Simulation summary

When a neutral Ta self-interstitial (Taᵢ) in Ta₃NbW₂C₃ (space group P3m1) (supercell size: 36 atoms, reference: pure elements) is calculated with PET-OMAD-S (machine-learned potential), the formation energy is 8.2 eV.
When a substitutional Se impurity at the S site (Se_S) in Ba₂Ca₂SbBiS (space group I4mm) (1 in every 5 substituted) is calculated with r2SCAN+SOC (remark: doubtful: it includes the strain energy of another functional's geometry), the substitution energy is 0.8 eV.
When the (001) surface of Ni2HfSi (space group Pmma) (6.0 Å film) is calculated with DFT (r2SCAN), the density of states within about 0.2 eV of the Fermi level is 0.789 states/eV per atom.
We ran HSE06+D3(BJ) on a nanosheet of Na₂ZrCl₆ (sodium zirconium chloride) (space group R-3) (4 layers thick) and found that its computed smallest direct gap is 5.033 eV.
When a substitutional Ir impurity at the Si site (Ir_Si) (site 1 of 2) in SiO₂ (silicon dioxide) (space group Ibam) (8.33% Ir doping) is calculated with BEEF-vdW (remark: doubtful), the computed widest gap near the Fermi level is 1.682 eV. As measured, undoped SiO2 (quartz, P3121) has a band gap of 9.0 eV (approximate).
We ran DFT (LDA) on RhSn2 (space group I4/mcm) and found that its density of states within about 0.2 eV of the Fermi level is 0.403 states/eV per atom.
We ran r2SCAN+rVV10 on a substitutional As impurity at the Si site (As_Si) in Sr₃SiO (space group Pnma) (1 in every 8 substituted) (remark: doubtful) and found that its net spin moment of the cell is 0.493 μB and its largest spin moment on one atom is 0.008 μB.
We ran BEEF-vdW on Cd₇Se₆Te (space group R3m) and found that its computed gap between filled and empty levels is 0.045 eV.
When the (001) facet of Pd₆Cu₂Ge (space group C2/m) (15.4 Å slab) is calculated with DFT (r2SCAN), the work function is 4.4 eV.
When a substitutional Ag impurity at the Bi site (Ag_Bi) in Zr₆BiSb (space group Pm-3) (1 in every 4 substituted) is calculated with DFT (r2SCAN), the substitution energy is 1.0 eV.
We ran DFT (r2SCAN) on Fe₇Co₂ (space group P-3m1) and found that its lattice constant a is 4.015 Å and its lattice constant c is 7.412 Å.
We ran hybrid DFT (HSE06) on the (110) facet of Pt₄Au₅ (space group I4/mmm) (6.0 Å slab) (remark: doubtful: it includes the strain energy of another functional's geometry) and found that its surface energy is 1.7 J/m².
We ran PET-MAD-S 1.6 (machine-learned potential) on Ba₂Sc₂Au₂Te₅Se (space group Pm) and found that its bulk modulus is 38 GPa.
We ran DFT (LDA) on the (010) facet of Pb₃CdSSe₃ (space group Cm) (6.3 Å slab) and found that its ionization energy is 4.8 eV.
We ran PET-OMat-S (machine-learned potential) on TiNb5Ni6 (space group Immm) and found that its volume is 14 Å³ per atom.
When a substitutional Cu impurity at the Pd site (Cu_Pd) (next to 6 Ca and 3 Sn) in CaPdSn (space group P31m) (1 in every 9 substituted) is calculated with DFT (PBEsol), the density of states within about 0.4 eV of the Fermi level is 0.508 states/eV per atom.
We ran DFT (r2SCAN) on Ge₂₃Se (space group P1) (middle pair) (remark: doubtful: the cells may differ in a second way, such as a distortion that only some of them made, so their differences needn't come from the stated change) and found that its interaction energy of the pair (negative for attraction) is -0.663 eV.
When V₂Pt₃Zn (space group P4/mmm) is calculated with DFT (r2SCAN), the density of states within about 0.2 eV of the Fermi level is 0.545 states/eV per atom.
When a neutral Au vacancy (next to 2 Au and 6 Sn) in AuCuSn2 (space group P-3m1) (36-atom cell, from the pure elements) is calculated with r2SCAN+D3(BJ)-ATM, the formation energy is 0.5 eV.
We ran SevenNet-l3i5 (machine-learned potential) on SrMgNiGa (space group R3m) and found that its formation energy is -0.3 eV per atom.
We ran DFT (LDA) on a neutral Ge vacancy (site 1 of 2) in Ge2Si5 (space group I-4m2) (70-atom cell) (remark: doubtful) and found that its net spin moment of the cell is 0.206 μB and its largest spin moment on one atom is 0.033 μB.
We ran hybrid DFT (HSE06) on a neutral N-on-C antisite in Ti5Al2CN2 (space group R-3m) (40-atom cell) and found that its density of states within about 0.4 eV of the Fermi level is 0.342 states/eV per atom.
We ran DFT (PBEsol) on Ba4AuPSeS (space group Pm) (remark: doubtful: the gap is so narrow that the bands may be inverted) and found that its electron effective mass is 1.08 electron masses.
We ran DFT (LDA) on MgPd₂As (space group Cmcm) and found that its density of states within about 0.2 eV of the Fermi level is 0.375 states/eV per atom.
We ran DFT (r2SCAN) on neutral antisite B on the C sublattice (B_C) in YPdBC (space group P4/nmm) (32-atom simulation cell) and found that its mean outward shift of the defect site's first shell of neighbours is 0.086 Å and its largest shift of a host atom is 0.091 Å.
We ran HSEsol on a nanosheet of Nb₂WMo₂S₁₀ (space group Cm) (2 layers thick) and found that its density of states within about 0.2 eV of the Fermi level is 0.234 states/eV per atom.
We ran PET-MAD-S 1.6+D3(BJ) (machine-learned potential) on ordered Si₀.₅Ge₀.₅S₂ (space group P2₁) and found that its volume is 24 Å³ per atom.
We ran DFT (r2SCAN) on the (100) surface of HfWO4 (space group Cmmm) (6.8 Å film) and found that its density of states within about 0.2 eV of the Fermi level is 0.313 states/eV per atom.
We ran OFR2 on Sc₃Ru₃BP₂ (space group P-62m) and found that its density of states within about 0.4 eV of the Fermi level is 0.251 states/eV per atom.
We ran DFT (r2SCAN) on neutral antisite Cd on the Zn sublattice (Cd_Zn) in Cd₂Hg₃ZnS₆ (space group P3m1) (48-atom simulation cell) and found that its mean outward shift of the defect site's first shell of neighbours is 0.142 Å and its largest shift of a host atom is 0.159 Å.
We ran PET-OMat-S (machine-learned potential) on a neutral In monovacancy (V_In) (site 5 of 7) in In₇P₅As₂ (space group P1) (supercell size: 28 atoms, reference: pure elements) and found that its formation energy is 3.6 eV.
When neutral antisite Rh on the Mo sublattice (Rh_Mo) in Mo₂RhPt (space group P4/mmm) (supercell size: 32 atoms, reference: pure elements) is calculated with PET-MAD-S 1.6 (machine-learned potential), the formation energy is 0.1 eV.